First-principles data

Within DFT-PBEsol, NaSbO2 [C2/c] is found to have a bulk modulus B_0 of 41 GPa.
Br substituting for Te (next to 6 Bi) in a sheet of GeBi2Te4 (under +3% of biaxial strain in its plane, 6.25% Br) was studied in DFT-HSE06 (remark: doubtful: the step to a band edge, which was taken from another method's bands, may not hold here), where its calculated occupied-unoccupied gap equals 0.000 eV.
the AlLiS2 (11-20) surface [P3m1] (5.6 Å slab) was studied in PET-MAD-S 1.6 (machine-learned potential), where its surface energy σ equals 0.4 J/m².
Ga4TeSeS2 [P3m1] was studied in PET-OMAD-S+D3(BJ) (machine-learned potential), where its volume per atom equals 23 Å³/atom.
Within DFT-HSE06, the CuLiClBr (11-20) surface [P3m1] (15.5 Å slab) is found to have a calculated smallest direct gap of 3.589 eV.
the α-quartz GeO2 (0001) surface (7.7 Å slab) was studied in HSE06@PBE, where its ionization potential equals 9.6 eV.
Within DFT-PBEsol, AgNiCo2 [P3m1] is found to have a density of states within about 0.4 eV of the Fermi energy of 1.085 states/eV per atom, a spin polarization near E_F of -66.17 % and a highest spin moment of any atom of 1.674 μ_B.
NbTaCP [P-6m2] was studied in SevenNet-l3i5 (machine-learned potential), where its volume per atom equals 17 Å³/atom.
Within DFT-PBE, Zn4Te3S [P-43m] is found to have a mixing enthalpy with respect to F-43m ZnTe and F-43m ZnS of 42.93 meV/atom.
Neutral V_Ti in rutile TiO2 [P4_2/mnm] (48-atom supercell, O-rich conditions) was studied in RPBE (remark: doubtful: it includes the strain energy of another functional's geometry), where its formation energy E_f equals 5.2 eV.
Within WC, neutral V_Si (site 5 of 5) in SnSi5 [P3m1] (simulation box of 24 atoms) (remark: doubtful) is found to have a total magnetization of the cell of 0.452 μ_B and a highest spin moment of any atom of 0.089 μ_B.
The (110) surface of PbSnTe2 [P4/mmm] (13.0 Å film) was studied in PW91, where its ionization potential equals 4.4 eV.
Within DFT-PBEsol, neutral V_Si in Cu4Zr3Si2 [P31m] (simulation box of 27 atoms) is found to have an average outward relaxation of the first-neighbor shell around the defect of 0.062 Å and a maximum host-atom displacement of 0.063 Å.
Within SCAN, N_O in ReNaO4 [I4_1/a] (N doping level: 6.25%) is found to have a calculated width of the largest electronic gap close to E_F of 2.114 eV and a calculated occupied-unoccupied gap of 1.012 eV.
Within revPBE, the (0001) surface of hcp Tc [P63/mmc] (13.2 Å film) (remark: doubtful: it includes the strain energy of another functional's geometry) is found to have a surface energy σ of 2.1 J/m².
Al10GaInAs12 [Amm2] was studied in DFT-PBEsol, where its estimated Vickers hardness (empirical correlation) equals 5.834 GPa, its longitudinal wave velocity of the polycrystalline aggregate equals 5.503 km s⁻¹, its polycrystalline shear wave velocity equals 3.095 km s⁻¹ and its Debye temperature from elastic constants equals 359.4 K.